MgAl$_{2}$O$_{4}$ spinel (space group Fd-3m, #227), $\mathrm{In_{Mg}}$ defect / r2SCAN with HSE06 band edges (remark: such peaks were too low in GaN; this method missed its lab check on levels) / luminescence band maximum for radiative capture of a hole by the defect with charge 0: 4.79 eV
beta-Si$_{3}$N$_{4}$, $\mathrm{Ti_{Si}}$ defect, neutral, defect concentration 1 × 10²⁰ cm⁻³ / PBEsol (partly with r2SCAN force constants) + T-matrix and Boltzmann transport (remark: the same calculation in r2SCAN missed its lab check; this method makes the pure crystal's conductivity far too high) / lattice thermal conductivity perpendicular to the c axis at 300 K: 67.6 W/(m K) / lattice thermal conductivity along the c axis at 300 K: 130 W/(m K)
AlF/γ-TiAl(110) (Al-terminated), 1.37 nm² surface supercell / rev-vdW-DF2 (remark: not checked against measurements; at best metastable in rev-vdW-DF2) / mean adsorption energy per adsorbate at 11.7 per nm² (negative values mean binding): -1.89 eV
amorphous oxide with a metal composition of In:Ga:Zn = 1:3:6, O atom (bonded to 4 Zn; 2.63 Å from the defect) at interstitial H (charge -1; as H on metal; nearest metals Ga at 1.6 Å, Zn at 2.0 Å, Zn at 2.1 Å, Zn at 3.2 Å and Zn at 3.3 Å) / r2SCAN (remark: not checked against measurements; a learned potential made the glass; usually not the lowest form at this charge; without the cell's charged background, about 0.2 eV higher per unit of positive charge; with the core hole its sign may differ) / initial-state O 1s binding energy relative to the average for oxygen in the defect-free film: 0.12 eV / initial-state O 1s core-level binding energy shift relative to the same atom in the defect-free structure: -0.32 eV
interstitial O$_{2}$ in amorphous In-Zn-O (In:Zn = 1:1), site: beside a void, form at q = 0: triplet O$_{2}$, metal bonds: none on either O / r2SCAN (remark: a learned potential made the glass; not checked against measurements, and a related check on crystals missed; one site in one model) / effective correlation energy U: -0.11 eV
gas-phase dissociative ionization e⁻ + SnMeF2 → SnF2 + CH3⁺ + 2 e⁻ / CCSD(T)//ωB97X-D3(BJ) (remark: not checked against measurements) / thermochemical threshold E$_{th}$(0 K): 10.52 eV
anatase cell of 16 TiO$_{2}$ units in which barium replaces 1 of the titanium atoms and 1 oxygen atom is missing, most stable ordering identified (P1), optimized at zero stress, undistorted anatase axes labeled so that a ≤ b, single-domain state at 0 K and fixed strain / PBEsol (remark: the same calculation in r2SCAN+rVV10 missed its lab check; the anatase cell is partly reconstructed; functionals disagree on whether it's polar; seems to include a switch that may be irreversible; the cell is polar, so this may be a frozen ferroelectric's response) / large-signal permittivity along a over ±1 MV/cm: 82.8 / induced polarization along the a axis at 1 MV/cm for the stiffer field polarity: 4.80 μC/cm2 / a-axis stored energy density U at 1 MV/cm for the stiffer polarity: 2.30 J/cm³ / polarization change ΔP along a under 1 MV/cm applied in the dielectrically softer sense: 9.68 μC/cm2 / energy storage density at 1 MV/cm along the a axis, in the softer sense: 2.58 J/cm³
interstitial Sb solute atom in hydrogenated amorphous silicon carbonitride SiCN:H (39% H), in charge state +2, E$_{F}$ = (E$_{VBM}$ + E$_{CBM}$)/2, averaged over the most favourable site per cell / r2SCAN (remark: not checked against measurements; the glass is a bond-switching model) / dissolution energy relative to bulk Sb: 4.51 eV / solution energy (atomic Sb reference): 1.97 eV
methylated a-SiO$_{2}$ (SiOCH model) with 2.8 Si-CH$_{3}$ and 1.4 OH per nm², reaction MeSO3H → O3SMe* + H* (by O-H scission, opening one of the surface's Si-O bonds; MeSO3H = methanesulfonic acid), 1.45 nm² surface unit cell / r2SCAN+rVV10 (remark: this method missed its lab check on barriers; one patch of a glass that a learned potential made; the slab may have a lower form) / activation barrier relative to the adsorbed state: 1.46 eV / E$_{TS}$ − E(separated reactants): 0.49 eV
In$_{2}$O$_{3}$ (cubic, Ia-3) with 6.25% Sn occupancy of the In sublattice (1.9×10²¹ cm⁻³), periodic array of neutral dopants, site beside 6 O, at the undoped r2SCAN lattice, site symmetry -3 / r2SCAN (remark: the same calculation in HSE06 missed its lab check; another form is close in energy, and other methods may prefer it) / [m$_{opt}$(SOC) − m$_{opt}$(no SOC)]/m$_{opt}$(no SOC) for the rigid-band pristine host with the same number of electrons: 0.0 %
zinc- and fluorine-doped TiO$_{2}$ of the α-PbO$_{2}$ type (1 Zn in place of titanium and 2 F in place of oxygen in 8 formula units), space group P1, fully optimized lattice, most stable atomic arrangement found / r2SCAN+rVV10 (remark: not checked against measurements; the α-PbO2-type cell's phonons weren't tested) / average bond length at the Ti sites: 1.933 angstrom / ECN of Ti: 5.5 / average bond length at the Zn sites: 2.040 angstrom / ECN of Zn: 5.4
dissociation of adsorbed BH$_{2}$ into adsorbed BH and H on Mo(321) / harmonic transition-state theory on r2SCAN+rVV10//rev-vdW-DF2 (remark: the same calculation in rev-vdW-DF2 missed its lab check on barriers) / log10 of the rate constant of the forward reaction in s⁻¹ at 200 °C: 10.2 / log10 of the rate constant of the forward reaction in s⁻¹ at 300 °C: 10.8 / log10 of the rate constant of the forward reaction in s⁻¹ at 400 °C: 11.1 / log10 of the site-normalized backward rate constant in s⁻¹ at unit coverages, 300 °C: 8.6
thermal ALD of RuAl on Al-terminated RuAl(100) from RuCp2, then Al(CH3)3, then H2, doses: 10 Pa for 2 s then 100 Pa for 10 s then 100 Pa for 10 s, with 5 s purges / a mean-field microkinetic model on rev-vdW-DF2 (worse than guessing on published processes) (remark: this model missed its lab check; the model has no sink for the precursor's carbon, so any that stays limits growth; no growth of RuAl, with solid C favoured; that may be false, as this functional puts deposition too far uphill; not yet steady) / net number of Al atoms deposited per unit area per cycle at 200 °C: 0.0095 atoms/nm² / net number of Ru atoms deposited per unit area per cycle at 200 °C: 0.00 atoms/nm² / net number of Al atoms deposited per unit area per cycle at 300 °C: 0.042 atoms/nm² / net number of Ru atoms deposited per unit area per cycle at 300 °C: 0.013 atoms/nm²
isolated system of one neutral manganese atom and one neutral nickel atom, lowest state found, referenced to the free atoms / scalar-relativistic MP2 (remark: not checked against measurements; far from CCSD(T), as second order isn't enough) / interaction energy at a separation of 1.1 Å: 35.62 eV / interaction energy at a separation of 1.2 Å: 19.82 eV / interaction energy at a separation of 1.3 Å: 11.14 eV
gaseous TiCp(OH)2, name: (cyclopentadienyl)dihydroxotitanium / ωB97M-V//ωB97X-D3(BJ) (remark: not checked against measurements; a ground state's spin is unsure) / EA_adiab: 0.01 eV / vertical detachment energy of the anion: 0.62 eV
a rearranged form of fluorinated wurtzite ZnO(10-10), with F, after replacing 3.0 O per nm² by 2 F each, 1.34 nm² cell / r2SCAN+rVV10 (remark: a rebuilt layer, which a real surface needn't reach) / number of cleaved back bonds in the supercell: 4
gas-phase addition reaction of MoO$_{2}$Cl$_{2}$ with N$_{2}$H$_{4}$ giving MoO(NH$_{2}$NH)(OH)Cl$_{2}$ / transition-state theory with Eckart tunneling on ωB97M-V//ωB97X-D3(BJ) (remark: not checked against measurements; may be far slower at low pressure) / log10 rate constant (cm3 molecule-1 s-1, 100 °C, high-P limit): -23.8 / log10 rate constant (cm3 molecule-1 s-1, 200 °C, high-P limit): -22.1 / log10 rate constant (cm3 molecule-1 s-1, 300 °C, high-P limit): -20.8 / log10 rate constant (cm3 molecule-1 s-1, 400 °C, high-P limit): -19.9
4H-SiC, ($\mathrm{Cl_{C}}$ + $\mathrm{V_{Si}}$) complex, 4H polytype, charge +1, spin 1, on the hexagonal site of Si and the quasi-cubic site of C, about Cs symmetry, nucleus: Si with 4 C at 1.83 to 1.91 Å, 1.83 Å from the atom with the most spin, mean of 2 alike / HSE06 (remark: the isotropic part lacks core polarization) / ²⁹Si principal hyperfine coupling constant (smallest in magnitude): 13.6 MHz / median-magnitude eigenvalue of A(²⁹Si): 13.8 MHz / ²⁹Si principal hyperfine coupling constant of largest magnitude: 14.0 MHz
C$_{2}$H$_{6}$ adsorbed on C54-TiSi$_{2}$(111) with Si termination / rev-vdW-DF2 / adsorbate C–H bond length: 1.10 angstrom / C–C bond distance in the adsorbate: 1.53 angstrom
gaseous Al(CH2Ph)Cl2, name: (benzyl)dichloroaluminium / binary-encounter-Bethe (BEB) theory on Hartree-Fock orbitals with an ωB97M-V threshold (remark: not checked against measurements) / peak total electron-impact ionisation cross-section: 23.2 Å² / electron ionization (EI) cross-section peak energy: 72 eV
amorphous gallium zinc oxide with an atomic Ga:Zn ratio of 1:5, Zn atom (bonded to 4 O; to 5 O without the defect; 3.09 Å from the defect) at interstitial H (charge +1; as a hydroxyl; nearest metals Zn at 2.4 Å, Zn at 2.4 Å, Zn at 2.6 Å, Zn at 2.8 Å and Zn at 2.8 Å) / LAK on r2SCAN geometries (remark: such values missed their lab check; a learned potential made the glass; includes a lasting rearrangement of the glass; the sign means little, as η is near 1) / C_Q (e²qQ/h) of ⁶⁷Zn: -21.0 MHz
non-crystalline In$_{2}$O$_{3}$, In atom (bonded to 6 O at 2.03 to 2.39 Å), defect-free quenched configuration #3 / r2SCAN with semicore states (remark: such values missed their lab check, which had only other elements; a learned potential made the glass) / C_Q(¹¹⁵In): -339 MHz
CH3CO adsorbed on Ni/Si-terminated NiSi(111) / rev-vdW-DF2 / q$_{Bader}$(ads): -1.86 e / Δφ on adsorption at 1.16 nm² per adsorbate: -0.12 eV / highest unscaled harmonic adsorbate frequency ω$_{max}$: 3010 1/cm
isolated system of one neutral beryllium atom and one neutral yttrium atom, most stable electronic state found within the spin-unrestricted approach / scalar-relativistic LDA (remark: unlike r2SCAN's) / twice the total spin projection (2S_z) at 0.2 Å: 1 / twice the total spin projection (2S_z) at 0.25 Å: 1 / twice the total spin projection (2S_z) at 1.8 Å: 3